Calculated properties

Compound; System; Method; Remark; Infrared intensity per cell, sum of the two in-plane polarizations [km/mol]
hydroxylated (101) face of α-cristobalite SiO₂ with 4.9 OH nm⁻² present as single silanols; band of the umbrella of CH3 bonded to Si (3 modes per cell) at the reacting site before the step O-SiMe3* + WF6 → O-WF5* + SiMe3F (earlier: SiMe3(NMe2) binds at O-H and loses NMe2 as HNMe2), 1.6 nm² cell; DFT (PBEsol); "not checked against measurements; rough, from few k-points"; 100